First-principles data

According to GGA-PBEsol, the (010) surface of Pt2Mo-type VNi2 (Immm) (5.3 Å film) has an E<sub>vac</sub> − E<sub>F</sub> of 4.56 eV.

According to GGA-PBEsol, Te substituting for S in a sheet of B6C3SeS2 (1 in 6) (remark: doubtful) has an ionization potential (IP) of 4.51 eV.

At the GGA-PBEsol level, the (010) surface of TiTaAl4 (Amm2) (5.9 Å film) shows a surface energy σ of 1.98 J/m².

In experiments on bulk AlP (F-43m), the band gap is 2.45 eV (300 K, indirect). At the DFT-LDA level, the (110) surface of zinc-blende AlP (F-43m) (11.7 Å film) shows a theoretical band gap E<sub>g</sub> of 1.20 eV.